crystal; space group; system; method; remark; shortest La–neighbor distance in the first coordination shell [Å]; d_max from La to its first coordination shell [Å]
CuLa4O7; C2/m; -; r2SCAN; -; 2.284; 2.876
double perovskite La2LiO6Ru; -; -; r2SCAN; -; 2.406; 2.749
LaY3Co2In2; Cm; -; r2SCAN; -; 2.492; 2.492
Ba2LaO6Ta; C2/m; -; r2SCAN; -; 2.383; 2.390
BaLaO6SrTa; Cm; -; HSE06; -; 2.365; 2.404
rhombohedral FeLaO3; -; ε = +2% along [11-20], all other strain components zero; r2SCAN; doubtful: the cells may differ in a second way, such as a distortion that only some of them made, so their differences needn't come from the stated change; 2.399; 2.998
IrLa4S2Se; P2/m; -; r2SCAN; -; 2.861; 3.103
Ge4La3Pd2; C2/m; -; r2SCAN; -; 3.240; 3.367